Simulation summary

Compound  Symmetry  Case  Functional  Remark  Result  measured
WMo3Se8  P-6m2  neutral Mo vacancy (site 1 of 2), 36-atom cell, from the pure elements  LDA  doubtful: it includes the strain energy of another functional's geometry  formation energy 5.39 eV  -
FeCo3  C2/c  -  GGA-PBEsol  -  separation of the closest pair of atoms 2.433 angstrom  -
gallium antimonide  -  -  r²SCAN  -  bulk modulus B_0 55 GPa  bulk modulus 56.5 GPa
WGeSi  I4mm  -  PW91  -  density of states within about 0.2 eV of the Fermi energy 0.152 states/eV per atom; average Fermi velocity 4.969 10⁵ m/s  -
(010) InGaAlP3 surface  Imm2  6.0 Å film  r²SCAN  -  electron affinity χ 4.84 eV  -
ordered W0.75Mo0.25Si2  P2/m  -  r²SCAN  -  density of states within about 0.4 eV of the Fermi energy 0.093 states/eV per atom  -
(010) orthorhombic dimolybdenum carbide surface  -  6.1 Å film  GGA-PBE  -  workfunction 4.18 eV  Mo2C (phase not stated): work function 4.74 eV
cubic BaCl2  Fm-3m  (110) surface, 12.9 Å film  r²SCAN  doubtful: it includes the strain energy of another functional's geometry  surface energy γ 0.31 J m⁻²  -
InGaSe2  -  sheet  GGA-PBEsol  doubtful  electron affinity χ 4.21 eV  -
(100) monoclinic GaAlO3 surface  C2/m  11.5 Å film  RPBE  -  electron affinity χ 3.19 eV  -
ordered Sn0.5Ge0.5S0.5Te0.5  R3m  P on the S site (P_S), 25% P  r²SCAN  -  a 4.065 angstrom; avg. dopant–NN distance (6 neighbors) 2.833 angstrom; relative change in volume per atom -2.747 %  -
ordered Ta0.5Nb0.5C  P-6m2  -  GGA-PBEsol  -  average volume per atom 11.3 A^3/atom  -
rock-salt TiN  Fm-3m  (001) surface, 16.8 Å film  PW91  doubtful: it includes the strain energy of another functional's geometry  surface energy γ 1.21 J m⁻²  -
(11-20) PtAuSn2 surface  P-3m1  4.3 Å film  GGA-PBE  -  surface energy γ 0.53 J m⁻²  -
PbCdI4  P2/m  -  PBE+D3(BJ)  -  mean layer spacing 6.876 angstrom  -
Fe2CoPt3Ni2  Fmm2  -  EAM (force field)  -  bulk modulus B_0 214 GPa  -
LiNbO3-type lithium tantalate  -  -  PBE0@PBE  -  calculated electronic band gap 6.34 eV  band gap 4.7 eV
(0001) trigonal tellurium surface  P3_121  9.9 Å film  GGA-PBEsol  -  surface energy γ 0.49 J m⁻²  -
FeCo  -  (110) film, about 10 Å thick  WC  -  workfunction 4.95 eV  -
NiAs-type SnCu  P63/mmc  (10-10) surface, 7.1 Å film  r²SCAN  -  surface energy γ 0.90 J m⁻²  -
(010) ordered Hf0.5Ti0.5O2 surface  Pc  14.7 Å film  GGA-PBE  -  ionization energy 7.31 eV  -
ordered Zn0.5Cd0.5S0.5Se0.375Te0.125  Pm  -  GGA-PBE  -  calculated electronic band gap 0.42 eV  -
ZrSeTe  P3m1  sheet, 1 layer  LDA  -  density of states within about 0.2 eV of the Fermi energy 0.254 states/eV per atom  -
In2Ga3AlSb6  Pmm2  Te substituting for Sb (site 2 of 4), 1 in 12  GGA-PBE  doubtful: it includes the strain energy of another functional's geometry  substitution energy -0.11 eV  -